DFT results

Task: estimate the r2SCAN meta-GGA result for a randomly substituted solid solution of (TaxFe1−x)2B (x = 0.75) [I4/mcm] (remark: The cell didn't keep the structure that is given, since the atoms of one kind of site moved 0.27 Å together, so its values are those of a distorted form).
Answer: mixing energy per atom (ΔE_mix) 119.8 meV per atom, interaction parameter Ω 0.958 eV per shared site, spin magnetisation per atom 0.36 μB per atom, mass density 13.55 g cm⁻³ and relative excess volume V^E/V_Vegard 2.5 %

Q: What does r2SCAN meta-GGA give for a randomly substituted solid solution of Hf(Si1−xGex)2 (x = 0.75) [Cmcm]?
A: The mixing energy per atom (ΔE_mix) is 9.7 meV per atom, the interaction parameter Ω is 0.078 eV per shared site, the mass density is 9.59 g cm⁻³ and the relative excess volume V^E/V_Vegard is 0.1 %.